DFT results

CuAgHgGeS4 (I-4)
functional: LDA
formation energy per atom: -0.38 eV/atom

Y2SiS (I4_1/amd)
functional: PBEsol
formation energy per atom: -1.50 eV/atom

InGa2AlSb4 (Amm2)
functional: PBEsol+D3(BJ)
formation energy per atom: -0.03 eV/atom

Cu2ZnPbSe4 (I-42m)
functional: MACE-MPA-0 (machine-learned potential)
formation energy per atom: -0.32 eV/atom